formula & theory & remark & result \\
\hline
SiBO$_{x}$ glass (Si:B = 74:26) & r²SCAN & a learned potential made the glass & static dielectric constant 3.73 \\
amorphous Si50Zn39Ti11 oxide & r²SCAN & a learned potential made the glass & static dielectric constant 7.37 \\
SnZnMgO$_{x}$ glass (Sn:Zn:Mg = 46:29:25) & r²SCAN+rVV10 & a learned potential made the glass & density 5.731 g/cm³; Young's modulus 120 GPa; mean coordination of the cations 5.24; mean bond length 2.046 Å; formation energy -1.96 eV/atom \\
Si-O-N glass (N/(N+O) = 0.07) & r²SCAN with HSE06's shift & a learned potential made the glass & computed Tauc gap 6.98 eV; refractive index at 633 nm 1.504 \\